Calculated properties

* Lu2RuAl (space group Amm2), (001) surface: DFT (r2SCAN) γ_surf 1.09 J m⁻²
* GeTe3 (space group P-3m1), (10-11) surface: r2SCAN+rVV10 γ_surf 0.30 J m⁻²